We ran GGA-PBEsol on magnesium- and germanium-codoped wurtzite AlN, with 25% and 25% of cation sites occupied, respectively (fully relaxed Al<sub>24</sub>Mg<sub>12</sub>Ge<sub>12</sub>N<sub>48</sub> supercell, one special quasi-random structure) and found that its piezoelectrically stiffened longitudinal sound velocity along the c axis is 9.13 km/s. We ran HSE06 on r²SCAN geometries on a Zn atom (bonded to 4 O and 1 H; to 4 O without the defect; 2.11 Å from the defect) at interstitial H (charge -1; as H on metal; nearest metals In at 1.8 Å, Zn at 2.1 Å, In at 2.6 Å, Zn at 2.8 Å and In at 3.0 Å) in a-InGaZnO (In:Ga:Zn = 4:1:1) (remark: such values missed their lab check; a learned potential made the glass; usually not the lowest form at this charge) and found that its ⁶⁷Zn quadrupolar coupling constant C_Q is -31.6 MHz. When the Si-terminated ZrSi<sub>2</sub>(021) surface with an adsorbed layer of atomic carbon (lattice constants c < a < b) (slab cell with a surface area of 0.92 nm²) is calculated with r²SCAN+rVV10//rev-vdW-DF2 (remark: not checked against measurements), the average formation energy per adsorbate at a coverage of 1.1 nm⁻², relative to gas-phase CH<sub>4</sub> and H<sub>2</sub> is 1.46 eV and the average formation energy per adsorbate at a coverage of 4.4 nm⁻², relative to gas-phase CH<sub>4</sub> and H<sub>2</sub> is 1.85 eV. When the aqueous cleavage of the Y-O bond of Y(OH)F(H2O)-OY(OH)2(H2O) (a cluster model of Y2O3) by HCl (3 further explicit waters, etchant at 1 mol/L, its parts already together, a path on which the metal first binds the new group) is calculated with ωB97M-V/C-PCM//B3LYP-D4 (remark: this method missed its lab check; the metal has fewer neighbors than in many solids, so may react far more easily than its film; the metal may hold too few waters; ωB97M-V's barriers on metals are below measured ones; forms with a further bridge, which can be much lower, were left out), the Gibbs free energy barrier at 25 °C (largest rise from the reactants or any preceding minimum) is 73.4 kJ mol⁻¹ and the log10(k<sub>Eyring</sub>/s⁻¹) per bond at 25 °C with 1 mol/L pre-associated etchant is -0.1.